When LiBa2CuAs2 (No. 187) is calculated with DFT-PBE, the ΔHf is -0.87 eV atom⁻¹.
We ran r2SCAN+rVV10 on calcium imide (CaNH) (No. 160) and found that its ΔHf is -0.94 eV atom⁻¹.
We ran r2SCAN+rVV10 on RaBeBr4 (No. 88) and found that its ΔHf is -1.79 eV atom⁻¹.
When TiTcH (P4/mmm) is calculated with DFT-r2SCAN, the ΔHf is -0.34 eV atom⁻¹.
We ran r2SCAN+D4 on Ag(NH3)Br (P21/m) and found that its ΔHf is -0.42 eV atom⁻¹.
We ran DFT-r2SCAN on LiSbSe2 (No. 8) and found that its ΔHf is -0.71 eV atom⁻¹.
When SrAg2Bi2 (P4/nmm) is calculated with DFT-r2SCAN, the ΔHf is -0.38 eV atom⁻¹.
We ran DFT-r2SCAN on CuInSi2As4 (No. 82) and found that its ΔHf is -0.18 eV atom⁻¹.
When SrPtCl6 (R-3m) is calculated with r2SCAN+D3, the ΔHf is -1.47 eV atom⁻¹.
We ran DFT-HSE06 on chalcopyrite CuBSe2 and found that its ΔHf is -0.24 eV atom⁻¹.
When Y(CO3)(OH) (No. 43) is calculated with DFT-r2SCAN, the ΔHf is -2.30 eV atom⁻¹.
We ran DFT-r2SCAN on YAlC (Cmcm) and found that its ΔHf is -0.33 eV atom⁻¹.
We ran r2SCAN+rVV10 on YCuSb2 (No. 129) and found that its ΔHf is -0.72 eV atom⁻¹.
When N2S3O (No. 9) is calculated with r2SCAN+D4, the ΔHf is 0.11 eV atom⁻¹.
We ran r2SCAN+rVV10 on Pb2Ge10Te11I2 (Cm) and found that its ΔHf is -0.14 eV atom⁻¹.
When Rb2WS4 (Pnma) is calculated with r2SCAN+rVV10, the ΔHf is -1.17 eV atom⁻¹.
When RbSrCl3 (R-3) is calculated with r2SCAN+rVV10, the ΔHf is -2.63 eV atom⁻¹.
When GaB2N2 (No. 164) is calculated with r2SCAN+rVV10, the ΔHf is -1.02 eV atom⁻¹.
When Li4BeN2 (No. 71) is calculated with optB86b-vdW, the ΔHf is -0.64 eV atom⁻¹.
When cadmium iodide (CdI2) (No. 137) is calculated with r2SCAN+rVV10, the ΔHf is -0.68 eV atom⁻¹. In the lab, CdI2 (phase not stated) shows a formation enthalpy of -48 kcal/mol, or -0.694 eV/atom (298 K).
When CuBe3 (No. 223) is calculated with DFT-r2SCAN, the ΔHf is 0.03 eV atom⁻¹.
When KTlCuCl3 (No. 63) is calculated with optB86b-vdW, the ΔHf is -1.29 eV atom⁻¹.
When LiNO3·H2O (P1) is calculated with vdW-DF3-opt2, the ΔHf is -1.09 eV atom⁻¹.
When LiAgB2 (R3m) is calculated with DFT-PBEsol, the ΔHf is 0.09 eV atom⁻¹.
When Cd(NO3)Cl (No. 4) is calculated with r2SCAN+rVV10, the ΔHf is -0.79 eV atom⁻¹.
We ran r2SCAN+rVV10 on Na2TlSbS4 (P-421c) and found that its ΔHf is -0.77 eV atom⁻¹.
When Lu3GaZr2F20 (No. 1) is calculated with DFT-r2SCAN, the ΔHf is -3.98 eV atom⁻¹.
We ran r2SCAN+rVV10 on AlSbCl6 (No. 173) and found that its ΔHf is -1.41 eV atom⁻¹.
When Nb4Tc3Pd (No. 229) is calculated with r2SCAN+rVV10, the ΔHf is -0.28 eV atom⁻¹.
We ran r2SCAN+rVV10 on Li8PtN2 (P6/mmm) and found that its ΔHf is -0.35 eV atom⁻¹.
When Cs2Si2Se5 (No. 15) is calculated with r2SCAN+rVV10, the ΔHf is -1.00 eV atom⁻¹.
We ran rev-vdW-DF2 on MgGa2 (No. 194) and found that its ΔHf is -0.13 eV atom⁻¹. As measured, MgGa2 (phase not stated) has a formation enthalpy of -34.2 kJ/mol (referred to solid Mg and solid Ga).